Calculated properties

Formula & Symmetry & Theory & Remark & Result \\
\hline
MoTeO6 & Pmn21 & PBE & doubtful & DOS near E$_{F}$ (about ±0.4 eV) 0.188 states/eV per atom \\
Li16 O1 P8 Ta2 & R$\bar{3}$, rhombohedral & MACE-MPA-0 (machine-learned potential) & - & lowest ω$_{opt}$(Γ) (< 0 if imaginary) 72.46 cm^-1 \\